Computed values

formula  case  theory  remark  result
hydroxylated (0001) surface of α-Al₂O₃ with a bridging OH density of 15.3 nm⁻²  reaction O-H* + O-Si(SiCl3)Cl2* → (O)2Si(SiCl3)Cl* + HCl (later ligand exchange; following O-H* + Si2Cl6 → O-Si(SiCl3)Cl2* + HCl; the grafted Si is bonded to one O and two OH of the surface; SiCl3 = trichlorosilyl), A = 1.37 nm² per surface cell  r2SCAN+rVV10  not checked against measurements; other bonds change too  net reaction energy to the desorbed, separated products 0.95 eV
aqueous [SbCl(OH)2]  trigonal pyramidal, singlet  B3LYP-D4/C-PCM with no outer waters  -  Sb–Cl bond length 2.468 Å; antimony–hydroxide bond length 2.001 Å